Q: What does r²SCAN+rVV10 shifted to the HSE06 gap give for spinel CdSc2Se4?
A: The α at 589 nm (direct transitions only) is 1.0 per μm and the ideal solar cell efficiency for a 0.5 μm thick absorber with direct absorption only is 24.2 %.

Q: What does r²SCAN shifted to the HSE06 gap give for KAg3S2 (Fd-3m, #227)?
A: The α at 589 nm (direct transitions only) is 0.00 per μm and the ideal solar cell efficiency for a 0.5 μm thick absorber with direct absorption only is 7.3 %.

Q: What does r²SCAN shifted to the HSE06 gap give for strontium nitride hydride (Sr2NH) (Fd-3m, #227)?
A: The α at 589 nm (direct transitions only) is 0.00 per μm and the ideal solar cell efficiency for a 0.5 μm thick absorber with direct absorption only is 9.7 %.

Q: What does r²SCAN shifted to the HSE06 gap give for AlCr5Se8 (F-43m)?
A: The α at 589 nm (direct transitions only) is 36 per μm and the ideal solar cell efficiency for a 0.5 μm thick absorber with direct absorption only is 19.2 %.

Q: What does r²SCAN shifted to the HSE06 gap give for GeSi7 (P-43m, #215)?
A: The α at 589 nm (direct transitions only) is 0.26 per μm and the ideal solar cell efficiency for a 0.5 μm thick absorber with direct absorption only is 6.1 %.

Task: estimate the r²SCAN shifted to the HSE06 gap result for ZnCr2Se4 (Fd-3m).
Answer: α at 589 nm (direct transitions only) 4.7 per μm and ideal solar cell efficiency for a 0.5 μm thick absorber with direct absorption only 16.9 %

Task: estimate the r²SCAN shifted to the HSE06 gap + SOC result for Zn3BeTe4 (P-43m, #215).
Answer: α at 589 nm (direct transitions only) 0.00 per μm and ideal solar cell efficiency for a 0.5 μm thick absorber with direct absorption only 9.8 %

Q: What does r²SCAN shifted to the HSE06 gap give for Ba2TbOsO6 (Fm-3m)?
A: The α at 589 nm (direct transitions only) is 0.00 per μm and the ideal solar cell efficiency for a 0.5 μm thick absorber with direct absorption only is 6.2 %.

Task: estimate the r²SCAN+U shifted to the HSE06 gap result for Ac2ZnCoO6 (Fm-3m, #225).
Answer: α at 589 nm (direct transitions only) 0.00 per μm and ideal solar cell efficiency for a 0.5 μm thick absorber with direct absorption only 5.5 %

Task: estimate the r²SCAN shifted to the HSE06 gap + SOC result for MgPo (F-43m).
Answer: α at 589 nm (direct transitions only) 5.0 per μm and ideal solar cell efficiency for a 0.5 μm thick absorber with direct absorption only 30.2 %

Task: estimate the r²SCAN shifted to the HSE06 gap + SOC result for Mg3CdPo4 (P-43m, #215).
Answer: α at 589 nm (direct transitions only) 8.5 per μm and ideal solar cell efficiency for a 0.5 μm thick absorber with direct absorption only 21.7 %

Task: estimate the r²SCAN shifted to the HSE06 gap result for K7LiSi8 (Pa-3, #205).
Answer: α at 589 nm (direct transitions only) 0.00 per μm and ideal solar cell efficiency for a 0.5 μm thick absorber with direct absorption only 14.9 %

Task: estimate the r²SCAN shifted to the HSE06 gap result for Co4SnS8 (F-43m, #216).
Answer: α at 589 nm (direct transitions only) 36 per μm and ideal solar cell efficiency for a 0.5 μm thick absorber with direct absorption only 32.1 %

Task: estimate the r²SCAN+U shifted to the HSE06 gap result for pyrochlore Y2Mn2O7.
Answer: α at 589 nm (direct transitions only) 0.00 per μm and ideal solar cell efficiency for a 0.5 μm thick absorber with direct absorption only 8.6 %

Q: What does r²SCAN shifted to the HSE06 gap + SOC give for Cs2TlIrI6 (Fm-3m, #225)?
A: The α at 589 nm (direct transitions only) is 3.3 per μm and the ideal solar cell efficiency for a 0.5 μm thick absorber with direct absorption only is 22.9 %.

Q: What does r²SCAN shifted to the HSE06 gap give for Zn8TeSe7 (F-43m, #216)?
A: The α at 589 nm (direct transitions only) is 0.00 per μm and the ideal solar cell efficiency for a 0.5 μm thick absorber with direct absorption only is 18.2 %.

Q: What does r²SCAN+U shifted to the HSE06 gap give for BaSrCrSnO6 (F-43m, #216)?
A: The α at 589 nm (direct transitions only) is 0.00 per μm and the ideal solar cell efficiency for a 0.5 μm thick absorber with direct absorption only is 15.6 %.

Task: estimate the r²SCAN shifted to the HSE06 gap result for Cu6GaO8Br (Fm-3m, #225).
Answer: α at 589 nm (direct transitions only) 17 per μm and ideal solar cell efficiency for a 0.5 μm thick absorber with direct absorption only 17.3 %

Task: estimate the r²SCAN+U shifted to the HSE06 gap result for A-site-ordered perovskite LaCu3Cr4O12.
Answer: α at 589 nm (direct transitions only) 34 per μm and ideal solar cell efficiency for a 0.5 μm thick absorber with direct absorption only 25.6 %

Q: What does r²SCAN+rVV10 shifted to the HSE06 gap give for Au3InTiTe4 (P-43m, #215)?
A: The α at 589 nm (direct transitions only) is 42 per μm and the ideal solar cell efficiency for a 0.5 μm thick absorber with direct absorption only is 24.9 %.

Task: estimate the r²SCAN shifted to the HSE06 gap result for TaCoGe (F-43m).
Answer: α at 589 nm (direct transitions only) 0.00 per μm and ideal solar cell efficiency for a 0.5 μm thick absorber with direct absorption only 12.0 %

Task: estimate the r²SCAN+U shifted to the HSE06 gap result for barium ferromolybdate (Ba2FeMoO6) (Immm, #71).
Answer: α at 589 nm (direct transitions only) 16 per μm and ideal solar cell efficiency for a 0.5 μm thick absorber with direct absorption only 16.3 %

Task: estimate the r²SCAN+rVV10 shifted to the HSE06 gap result for NaCu3ZrTe4 (P-43m).
Answer: α at 589 nm (direct transitions only) 0.00 per μm and ideal solar cell efficiency for a 0.5 μm thick absorber with direct absorption only 5.7 %

Task: estimate the r²SCAN shifted to the HSE06 gap result for AlW4Se8 (F-43m, #216).
Answer: α at 589 nm (direct transitions only) 9.7 per μm and ideal solar cell efficiency for a 0.5 μm thick absorber with direct absorption only 16.6 %